{"compound": "cubic AsB", "system": "(001) plane strained biaxially by +2.25%", "method": "PET-OMAD-S (machine-learned potential)", "strain energy per atom [meV per atom]": 10.88, "mean biaxial stress (tension positive) [GPa]": 5.532}
{"compound": "BaHgO2", "space_group": "R-3m", "system": "-1.5% biaxial strain in the (0001) plane, other dimensions held", "method": "DFT (PBEsol)", "strain energy per atom [meV per atom]": 3.500, "mean biaxial stress (tension positive) [GPa]": -1.518}
{"compound": "Ba2N", "space_group": "R-3m", "system": "+2.25% shear strain between [11-20] and [0001]", "method": "PET-MAD-S 1.6 (machine-learned potential)", "strain energy per atom [meV per atom]": 0.182, "stress in shear [GPa]": 0.070}
{"compound": "fluorite CdF2", "space_group": "Fm-3m", "system": "+1.6% biaxial strain in the (001) plane, other dimensions held", "method": "PET-OMat-S (machine-learned potential)", "strain energy per atom [meV per atom]": 4.541, "mean biaxial stress (tension positive) [GPa]": 3.261}
{"compound": "macedonite (O3PbTi)", "system": "(001) plane strained biaxially by -3%", "method": "LAK", "strain energy per atom [meV per atom]": 10.90, "mean biaxial stress (tension positive) [GPa]": -4.933}
{"compound": "AlB2N3", "space_group": "I-4m2", "system": "-0.8% biaxial strain in the (001) plane", "method": "MS2", "strain energy per atom [meV per atom]": 2.177, "mean biaxial stress (tension positive) [GPa]": -5.287}
{"compound": "trigonal B2NP", "space_group": "P3m1, #156", "system": "(0001) plane strained biaxially by -0.75%", "method": "DFT (PBE)", "strain energy per atom [meV per atom]": 1.951, "mean biaxial stress (tension positive) [GPa]": -4.123}
{"compound": "MgZnO2", "space_group": "P4/mmm", "system": "+1.6% biaxial strain in the (110) plane", "method": "rigid-ion Morse (force field)", "strain energy per atom [meV per atom]": 4.595, "mean biaxial stress (tension positive) [GPa]": 4.742}